Computed values

We ran HISS on barium tin oxide (Ba2Sn3O8) in C2/m ((001) plane strained biaxially by +1.5%, remaining dimensions unchanged) (remark: without LO-TO splitting) and found that its ω_max(Γ) is 646 cm⁻¹. We ran r²SCAN on CrNi2Ag in P4/mmm (remark: without LO-TO splitting) and found that its ω_max(Γ) is 304 cm⁻¹.